Simulation summary

the gas-phase dissociative ionization e⁻ + W(CO)2(PH3) → W(CO)(PH3)⁺ + CO + 2 e⁻ / r²SCAN-D4//ωB97X-D3(BJ) (remark: not checked against measurements) / thermochemical threshold E_th(0 K): 9.53 eV
the gas-phase dissociative electron attachment e⁻ + GaMe2(GeH3) → GaMe(GeH3) + CH3⁻ / CCSD(T)//ωB97X-D3(BJ) (remark: not checked against measurements) / thermochemical threshold E_th(0 K): 3.12 eV
dissociative electron attachment to gas-phase NbOBr2 yielding NbBr2⁻ + O / r²SCAN-D4//ωB97X-D3(BJ) (remark: not checked against measurements; a ground state's spin is unsure) / thermochemical threshold E_th(0 K): 5.81 eV
gas-phase EI fragmentation pathway RuOF3 + e⁻ → RuOF2 + F⁺ + 2e⁻ / r²SCAN-D4//ωB97X-D3(BJ) (remark: not checked against measurements) / thermochemical threshold E_th(0 K): 21.00 eV
gas-phase dissociative ionization e⁻ + MoCp(OMe) → Mo(OMe)⁺ + Cp + 2 e⁻ / r²SCAN-D4//ωB97X-D3(BJ) (remark: not checked against measurements) / thermochemical threshold E_th(0 K): 11.05 eV
gas-phase EI fragmentation pathway InClBr2 + e⁻ → InClBr + Br⁺ + 2e⁻ / r²SCAN-D4//ωB97X-D3(BJ) (remark: not checked against measurements) / thermochemical threshold E_th(0 K): 14.94 eV
gas-phase dissociative ionization e⁻ + Bi(OMe)3 → Bi(OMe)2⁺ + OCH3 + 2 e⁻ / PBE0-D3(BJ)//ωB97X-D3(BJ) (remark: not checked against measurements) / thermochemical threshold E_th(0 K): 9.75 eV
the gas-phase dissociative electron attachment e⁻ + 1,3-C4F6 → CF2CFCCF2 + F⁻, parent molecule: hexafluoro-1,3-butadiene / ωB97M-V//ωB97X-D3(BJ) (remark: not checked against measurements) / thermochemical threshold E_th(0 K): 1.29 eV